Computed values

## Al(N(CH3)2)Cl2 adsorbed on Al/Cu-terminated θ-CuAl2(101)
optB88-vdW//rev-vdW-DF2 results
remark: the same calculation in rev-vdW-DF2 missed its lab check
E_ads (negative if bound): -2.20 eV
ΔEf (vs. Al(s), CH4(g), NH3(g), HCl(g), H2(g)): -3.04 eV

## WF6 adsorbed on bare zinc-blende ZnS(110), coverage 0.82 per nm², intact
rev-vdW-DF2//r2SCAN+rVV10 results
remark: the same calculation in r2SCAN+rVV10 missed its lab check
adsorption energy E_ads (negative = exothermic): -0.17 eV

## MoH2Cp2 adsorbed on Si-terminated tetragonal MoSi2(112) precovered with 4.8 CH3 per nm², 1.65 nm² cell
RPBE//rev-vdW-DF2 results
remark: the same calculation in rev-vdW-DF2 missed its lab check on clean surfaces
E_ads (negative if bound): 0.29 eV

## Ni(CH2CHCH2)2 adsorbate on delta-Ni2Si(100) indexed with b < a < c, Ni termination, precovered with SiCl at 8.6 nm⁻², 1.05 nm² cell
optB88-vdW//rev-vdW-DF2 results
remark: the same calculation in rev-vdW-DF2 missed its lab check on clean surfaces; the layer has a lower arrangement that the search missed
E_ads (negative if bound): -0.67 eV

## W(NtBu)2(NMe2)2 adsorbed on W(110), with half a layer of O in threefold hollows (2×1), coverage 0.59 per nm², intact
rev-vdW-DF2 results
remark: not checked against measurements
adsorption energy E_ads (negative = exothermic): -1.68 eV

## SiF4 adsorbed on hydroxylated wurtzite ZnO(0001), with 5.6 bridging OH per nm², coverage 0.92 per nm², intact
ωB97M-V//r2SCAN+rVV10 results
remark: not checked against measurements; the slab has an unscreened polarization field; a bond of the surface opens
adsorption energy E_ads (negative = exothermic): -1.86 eV

## RhCl(PF3)2 on Rh(211) with 7.9 preadsorbed CH3 per nm², 1.78 nm² cell
optB88-vdW//rev-vdW-DF2 results
remark: the same calculation in rev-vdW-DF2 missed its lab check on clean surfaces; the layer rearranges into a higher form than its reference, and a lower one may exist; a pose with a barely broken bond is lower; an adsorbed state may be short-lived; the search may have missed a lower arrangement of the layer
E_ads (negative if bound): -0.76 eV

## SiH3CH3 adsorbed on Ni/Si-terminated NiSi(111) precovered with 1.7 CH2CHCH2 per nm², 1.16 nm² cell
optB88-vdW//rev-vdW-DF2 results
remark: the same calculation in rev-vdW-DF2 missed its lab check on clean surfaces
E_ads (negative if bound): -0.42 eV
ΔE_ads relative to the clean surface (positive = weaker adsorption): 0.00 eV

## (CH3)3CNH2 adsorbed on the Mo(110) surface with 2.3 preadsorbed Cp ligands per nm², 1.75 nm² cell
r2SCAN+rVV10//rev-vdW-DF2 results
remark: the same calculation in rev-vdW-DF2 missed its lab check on clean surfaces
E_ads (negative if bound): -1.18 eV

## SiMe2(NMe2)2 adsorbed on bare MgO(100), coverage 0.71 per nm², intact
RPBE-D3//r2SCAN+rVV10 results
remark: not checked against measurements
adsorption energy E_ads (negative = exothermic): -1.31 eV

## ZrCp(NMe2)3 adsorbed on bare β-Si3N4(0001), coverage 0.67 per nm², intact
ωB97M-V//r2SCAN+rVV10 results
remark: not checked against measurements; partly dissociated, with a bond stretched by over 18%; the surface is metastable, as it has a lower form
adsorption energy E_ads (negative = exothermic): -8.20 eV

## CH3 adsorbed on the Ir(111) surface with 1.9 preadsorbed Cp ligands per nm², 1.61 nm² cell
r2SCAN+rVV10//rev-vdW-DF2 results
remark: the same calculation in rev-vdW-DF2 missed its lab check on clean surfaces; the layer has a lower arrangement that the search missed
E_ads (negative if bound): -2.10 eV

## H2O on Ru(0001) with 6.9 preadsorbed CH3 per nm², 1.02 nm² cell
RPBE//rev-vdW-DF2 results
remark: the same calculation in rev-vdW-DF2 missed its lab check on clean surfaces
E_ads (negative if bound): 0.16 eV
ΔE_ads relative to the clean surface (positive = weaker adsorption): 0.33 eV

## SiMe3(NHSiMe3) adsorbed on θ-TaN(0001), with a full layer of NH in the places of the next N, coverage 1.12 per nm², intact
rev-vdW-DF2 results
remark: not checked against measurements; an idealized termination
adsorption energy E_ads (negative = exothermic): -0.66 eV

## SiHCl3 on the Si-terminated (10-12) surface of NbSi2 precovered with 11.7 F/nm², 1.53 nm² cell
r2SCAN+rVV10//rev-vdW-DF2 results
remark: the same calculation in rev-vdW-DF2 missed its lab check on clean surfaces; the surface itself rearranges; the layer rearranges into a lower form than its reference; may include a further rebuilding of the surface
E_ads (negative if bound): -0.40 eV

## trimethylsilane adsorbed on the bare Cu(100) surface, coverage 0.99 per nm², intact
r2SCAN+rVV10 results
remark: this method missed its lab check
adsorption energy E_ads (negative = exothermic): -0.76 eV